Within DFT-r2SCAN, GeO3Zr (R-3, #148) is found to have a mass density of 4.27 g cm⁻³, a formation energy with respect to competing phases of 255 meV atom⁻¹ and a cohesive energy of 6.17 eV per atom. AgAl2F8Na (P2_1/m, #11) was studied in DFT-r2SCAN, where its mass density equals 3.88 g cm⁻³, its formation energy with respect to competing phases equals 5 meV atom⁻¹ and its cohesive energy equals 4.81 eV per atom. iron monoaluminide (FeAl) (R-3m, #166) was studied in DFT-r2SCAN, where its mass density equals 5.23 g cm⁻³, its formation energy with respect to competing phases equals 11 meV atom⁻¹, its cohesive energy equals 4.36 eV per atom and its N(EF) equals 0.57 per eV per atom. In the lab, FeAl (Pm-3m) shows a density of 5.56 g/cm³. Within r2SCAN+rVV10, BaCrLiMgO12P2Tl (P-3, #147) is found to have a mass density of 4.80 g cm⁻³ and a cohesive energy of 5.16 eV per atom. Br2Ca2Cl5Cs3 (I4/mmm, #139) was studied in r2SCAN+rVV10, where its mass density equals 3.31 g cm⁻³, its formation energy with respect to competing phases equals -1 meV atom⁻¹ and its cohesive energy equals 3.89 eV per atom. Li4OCl2 (I4/mmm) was studied in DFT-r2SCAN, where its mass density equals 2.06 g cm⁻³, its formation energy with respect to competing phases equals 14 meV atom⁻¹ and its cohesive energy equals 3.70 eV per atom. Within r2SCAN+rVV10, SSe2Ta7 (C2/m, #12) is found to have a mass density of 13.51 g cm⁻³, a cohesive energy of 7.19 eV per atom and a N(EF) of 0.399 per eV per atom. Within DFT-r2SCAN, PbZrO3 (Pnma) is found to have a mass density of 8.15 g cm⁻³ and a cohesive energy of 6.10 eV per atom. Experiment gives PbZrO3 (Pbam) a density of 8.3 g/cm³. Within DFT-r2SCAN, boric oxide (B2O3) (Ia-3, #206) is found to have a mass density of 2.21 g cm⁻³, a formation energy with respect to competing phases of 105 meV atom⁻¹ and a cohesive energy of 6.62 eV per atom. In the lab, B2O3 (amorphous) shows a density of 1.84 g/cm³ (commercial glass, from specific gravity). In the lab, B2O3 (phase not stated) shows a cohesive energy of 748.81 kcal/mol (single crystal, 0 K). Within r2SCAN+rVV10, BiSbSiSrTh2 (P3m1, #156) is found to have a mass density of 7.72 g cm⁻³, a formation energy with respect to competing phases of 61 meV atom⁻¹, a cohesive energy of 5.07 eV per atom and a N(EF) of 0.21 per eV per atom. OReTc3 (P-3m1, #164) was studied in DFT-r2SCAN, where its mass density equals 12.20 g cm⁻³, its formation energy with respect to competing phases equals 42 meV atom⁻¹, its cohesive energy equals 6.30 eV per atom and its N(EF) equals 0.67 per eV per atom. Within DFT-r2SCAN, FeGe16Si6O44(PO4) (C2) is found to have a mass density of 3.79 g cm⁻³, a formation energy with respect to competing phases of 72 meV atom⁻¹ and a cohesive energy of 5.33 eV per atom. Within DFT-r2SCAN, Cu2O11Te2W4 (I4/mmm, #139) is found to have a mass density of 7.08 g cm⁻³, a formation energy with respect to competing phases of 47 meV atom⁻¹, a cohesive energy of 5.76 eV per atom and a N(EF) of 0.20 per eV per atom. Within DFT-r2SCAN, AgAlLaO6Ta (P4/nmm, #129) is found to have a mass density of 7.90 g cm⁻³, a formation energy with respect to competing phases of 47 meV atom⁻¹ and a cohesive energy of 6.48 eV per atom. Within DFT-r2SCAN, GeO5Sc2 (P-1, #2) is found to have a mass density of 4.12 g cm⁻³, a formation energy with respect to competing phases of 16 meV atom⁻¹ and a cohesive energy of 6.37 eV per atom. BaRu2Sb2 (I4/mmm) was studied in DFT-r2SCAN, where its mass density equals 7.86 g cm⁻³, its formation energy with respect to competing phases equals 50 meV atom⁻¹, its cohesive energy equals 4.47 eV per atom and its N(EF) equals 0.32 per eV per atom.